Simulation summary

## orthorhombic SrRu₂C₂ (strontium ruthenium carbide) (#70)
r²SCAN results
formation energy: -0.07 eV/atom

## cubic TmAg₂In intermetallic (#225)
r²SCAN results
formation energy: -0.40 eV/atom

## trigonal KBaGaF₆ (potassium barium gallium fluoride) (#149)
r²SCAN results
formation energy: -3.36 eV/atom

## rhombohedral Ba₂Ag₁₅Ga₂ intermetallic (#166)
r²SCAN results
formation energy: -0.09 eV/atom

## triclinic C₆H₁₀Cl₂N₂ (#2)
r2SCAN+rVV10 results
formation energy: -0.29 eV/atom

## Pd8SiAs2 (C2/m)
r²SCAN results
formation energy: -0.44 eV/atom

## orthorhombic ScAgGa intermetallic (#44)
r²SCAN results
formation energy: -0.47 eV/atom

## triclinic TlGeClF₆ (#1)
r²SCAN results
formation energy: -2.13 eV/atom

## orthorhombic ordered Ba₁.₅Sr₀.₅In (#26)
r²SCAN results
formation energy: -0.42 eV/atom

## orthorhombic GeTe₃ (#25)
r2SCAN+rVV10 results
formation energy: 0.06 eV/atom

## LaY14Zr (P4/mmm)
r²SCAN results
formation energy: 0.08 eV/atom

## tetragonal HoNi₄As₂ (holmium nickel arsenide) (#136)
r²SCAN results
formation energy: -0.66 eV/atom

## BaP15 (P-1)
r2SCAN+rVV10 results
formation energy: -0.19 eV/atom

## CaAgSb (Pnma)
r²SCAN results
formation energy: -0.80 eV/atom

## MgMn2RuC (P4/mmm)
r²SCAN results
formation energy: -0.12 eV/atom

## Cu5FeS4 (Pm)
r²SCAN results
formation energy: -0.29 eV/atom
lab value: Cu5FeS4 (bornite, Pbca): formation enthalpy -371.6 kJ/mol (298.15 K)